Computed values

When AgAuB2O4 (C2, monoclinic) is calculated with HSE06+D3 (remark: doubtful: the cell and its end members may not have kept one structure), the mixing enthalpy with respect to C2/c AgBO2 and C2/c AuBO2 is -18.82 meV atom⁻¹.